NiSb2O6 in P321 / r2SCAN+U / Nv at 300 K: 6.9e+20 cm⁻³ / E(VB) − E(VB−1) in the spin channel of the valence-band maximum: 0.00 eV / absolute energy difference between the majority- and minority-spin VBMs: 0.08 eV
monoclinic BaTi2(P2O7)2 in C2/c, No. 15 / r2SCAN+U / Nv at 300 K: 1.7e+20 cm⁻³ / E(VB) − E(VB−1) in the spin channel of the valence-band maximum: 0.00 eV / absolute energy difference between the majority- and minority-spin VBMs: 2.51 eV
CaNiO(AsO4) in P212121 / r2SCAN+U / Nv at 300 K: 4.9e+20 cm⁻³ / E(VB) − E(VB−1) in the spin channel of the valence-band maximum: 0.00 eV / absolute energy difference between the majority- and minority-spin VBMs: 0.10 eV
monoclinic Ba2CaCuMn2F14 in C2/c, No. 15 / r2SCAN+U / Nv at 300 K: 9.6e+20 cm⁻³ / E(VB) − E(VB−1) in the spin channel of the valence-band maximum: 0.00 eV / absolute energy difference between the majority- and minority-spin VBMs: 0.79 eV